[r²SCAN+rVV10] ZrAsF (P-3m1): formation energy = -1.90 eV/atom
[DFT-r2SCAN] MnGaSi (P4/nmm): formation energy = -0.17 eV/atom
[DFT-r2SCAN] HfAu2O5 (P1, No. 1): formation energy = -1.48 eV/atom
[r²SCAN+rVV10] LaSbTe3 (Pnma): formation energy = -0.95 eV/atom
[r²SCAN+U] Al2NiO5 (P-1, No. 2): formation energy = -2.33 eV/atom
[r²SCAN+rVV10] molybdenum dioxide (P2_1/c, No. 14): formation energy = -2.05 eV/atom [measured: MoO2 (monoclinic, P21/c): formation enthalpy -590 kJ/mol (298 K)]
[DFT-r2SCAN] VTa2N5 (Pm, No. 6): formation energy = -1.07 eV/atom
[DFT-r2SCAN] potassium oxide (Fddd, No. 70): formation energy = -0.99 eV/atom [measured: K2O (anti-fluorite, Fm-3m): formation enthalpy -86.4 kcal/mol (298 K)]
[r²SCAN+rVV10] In3P2 (P-4m2, No. 115): formation energy = -0.26 eV/atom
[r²SCAN+U] Co5Cu2O8 (P-3m1, No. 164): formation energy = -1.01 eV/atom
[DFT-r2SCAN] Ga2Nb3LaB4 (P2/c, No. 13): formation energy = -0.79 eV/atom
[DFT-r2SCAN] Sn6ZnTi (P3, No. 143): formation energy = -0.04 eV/atom
[DFT-r2SCAN] ordered MgSe0.6S0.4 (Cmc2_1, No. 36): formation energy = -1.54 eV/atom
[HSE06+D3] Tl4In2Se5 (P31m): formation energy = -0.50 eV/atom
[DFT-r2SCAN] molybdenum monoxide (P-1, No. 2): formation energy = -1.52 eV/atom
[DFT-r2SCAN] Ni5SrP3 (Cmcm, No. 63): formation energy = -0.76 eV/atom